First-principles data

Task: estimate the rev-vdW-DF2 result for the H-transfer step from adsorbed CH3C to the Ru(10-15) surface, CH3C* → CH2C* + H*.
Answer: C-H distance in the transition state (breaking bond) 1.58 Å, magnitude of the transition state's imaginary frequency (rigid slab) 902 cm-1, net Bader charge on the adsorbate in the transition state -0.54 e and zero-point correction to the forward barrier -0.10 eV

Q: What does rev-vdW-DF2 give for the reaction Rh(cod)(Cp)* → Rh(cyclo[CH2CH2CHCHCH2CHCHCH])(Cp)* + H* on Rh(111) precovered with 3.8 NH per nm² (1.57 nm² cell, cod: 1,5-cyclooctadiene)?
A: The C-H distance in the transition state (breaking bond) is 1.54 Å, the magnitude of the transition state's imaginary frequency (rigid slab) is 864 cm-1, the net Bader charge on the adsorbate in the transition state is 0.01 e and the zero-point correction to the forward barrier is -0.20 eV.

Task: estimate the rev-vdW-DF2 result for the reaction CH2CHCH2* → CH2CHCH* + H* on Ni(111).
Answer: C-H distance in the transition state (breaking bond) 1.75 Å, magnitude of the transition state's imaginary frequency (rigid slab) 769 cm-1, net Bader charge on the adsorbate in the transition state -0.51 e and zero-point correction to the forward barrier -0.14 eV

Task: estimate the rev-vdW-DF2 result for the reaction PhEt* + O* → cyclo[C(CHCH3)CHCHCHCHCH]* + OH* on Mo(110) (PhEt: ethylbenzene).
Answer: C-H distance in the transition state (breaking bond) 1.48 Å, H-O distance in the transition state (forming bond) 1.20 Å, magnitude of the transition state's imaginary frequency (rigid slab) 1221 cm-1, net Bader charge on the adsorbate in the transition state -1.88 e and zero-point correction to the forward barrier -0.13 eV

Q: What does rev-vdW-DF2 give for the surface reaction CH4* → CH3* + H* on the Si-terminated MnP-type RhSi(011) surface (axes b < a < c)?
A: The C-H distance in the transition state (breaking bond) is 1.44 Å, the magnitude of the transition state's imaginary frequency (rigid slab) is 1131 cm-1, the net Bader charge on the adsorbate in the transition state is -0.29 e and the zero-point correction to the forward barrier is -0.12 eV.

Task: estimate the rev-vdW-DF2 result for the reaction cyclo[CH2CHCHCHCHCH]* → C6H6* + H* on Ru/Si-terminated CsCl-type RuSi(110).
Answer: C-H distance in the transition state (breaking bond) 1.46 Å, magnitude of the transition state's imaginary frequency (rigid slab) 1041 cm-1, net Bader charge on the adsorbate in the transition state -0.23 e and zero-point correction to the forward barrier -0.19 eV

Task: estimate the rev-vdW-DF2 result for the elementary step CH2* → CH* + H* on the Si-terminated (111) surface of CoSi2 at a preadsorbed Si coverage of 16.1 nm⁻² (1.12 nm² surface supercell).
Answer: C-H distance in the transition state (breaking bond) 1.91 Å, magnitude of the transition state's imaginary frequency (rigid slab) 834 cm-1, net Bader charge on the adsorbate in the transition state -1.79 e and zero-point correction to the forward barrier -0.17 eV

Q: What does rev-vdW-DF2 give for the TiSi(210) surface reaction CH3CH2C* → CH3CHC* + H* (Si-terminated slab, cell edges b < c < a)?
A: The C-H distance in the transition state (breaking bond) is 1.82 Å, the magnitude of the transition state's imaginary frequency (rigid slab) is 770 cm-1, the net Bader charge on the adsorbate in the transition state is -1.58 e and the zero-point correction to the forward barrier is -0.15 eV.

Q: What does rev-vdW-DF2 give for the surface reaction CH3NCH2_ads → CH3NCH_ads + H_ads on HfN(100), Hf/N termination (remark: the program warned about an electronic state)?
A: The C-H distance in the transition state (breaking bond) is 1.69 Å, the magnitude of the transition state's imaginary frequency (rigid slab) is 679 cm-1, the net Bader charge on the adsorbate in the transition state is -1.14 e and the zero-point correction to the forward barrier is -0.13 eV.

Task: estimate the rev-vdW-DF2 result for the elementary step CHNH2* + * → CNH2* + H* on Al3Ti(110) with Al termination.
Answer: C-H distance in the transition state (breaking bond) 1.78 Å, magnitude of the transition state's imaginary frequency (rigid slab) 453 cm-1, net Bader charge on the adsorbate in the transition state -2.12 e and zero-point correction to the forward barrier -0.18 eV

Q: What does rev-vdW-DF2 give for the H-transfer step from adsorbed CHCHCHCCHCO to the Ir(111) surface, CHCHCHCCHCO* → CCHCHCCHCO* + H*?
A: The C-H distance in the transition state (breaking bond) is 1.50 Å, the magnitude of the transition state's imaginary frequency (rigid slab) is 859 cm-1, the net Bader charge on the adsorbate in the transition state is -0.69 e and the zero-point correction to the forward barrier is -0.15 eV.

Q: What does rev-vdW-DF2 give for formation of cyclo[CH2CH2CH2CH2CH2CH]* and H* from cyclo[CH2CH2CH2CH2CH2CH2]* on the TiN(100) facet with N/Ti termination?
A: The C-H distance in the transition state (breaking bond) is 1.71 Å, the magnitude of the transition state's imaginary frequency (rigid slab) is 246 cm-1, the net Bader charge on the adsorbate in the transition state is -0.16 e and the zero-point correction to the forward barrier is -0.15 eV.

Task: estimate the rev-vdW-DF2 result for the CH3N(C)CH2* → CH2N(C)CH2* + H* step on the Ni-terminated δ-Ni2Si(100) slab (axes b < a < c).
Answer: C-H distance in the transition state (breaking bond) 1.60 Å, magnitude of the transition state's imaginary frequency (rigid slab) 741 cm-1, net Bader charge on the adsorbate in the transition state -0.63 e and zero-point correction to the forward barrier -0.13 eV

Task: estimate the rev-vdW-DF2 result for the H-transfer step from adsorbed CH2CHCH to the Co(0001) surface, CH2CHCH* → CHCHCH* + H*.
Answer: C-H distance in the transition state (breaking bond) 1.65 Å, magnitude of the transition state's imaginary frequency (rigid slab) 811 cm-1, net Bader charge on the adsorbate in the transition state -0.81 e and zero-point correction to the forward barrier -0.13 eV

Task: estimate the rev-vdW-DF2 result for the reaction CH3CCHC* → CH2CCHC* + H* on Ni/Si-terminated NiSi(111).
Answer: C-H distance in the transition state (breaking bond) 1.55 Å, magnitude of the transition state's imaginary frequency (rigid slab) 1025 cm-1, net Bader charge on the adsorbate in the transition state -2.80 e and zero-point correction to the forward barrier -0.16 eV

Task: estimate the rev-vdW-DF2 result for the reaction CH2NCHC* → CHNCHC* + H* on Co/Si-terminated CoSi(100).
Answer: C-H distance in the transition state (breaking bond) 1.61 Å, magnitude of the transition state's imaginary frequency (rigid slab) 748 cm-1, net Bader charge on the adsorbate in the transition state -2.20 e and zero-point correction to the forward barrier -0.16 eV